Simulation summary

tetragonal AgInMn2Te4 in I-42m, (001) biaxial strain, ε = +0.75% / DFT (r2SCAN) / lowest Γ-point phonon frequency excluding acoustic modes (imaginary reported as negative) 38.34 1/cm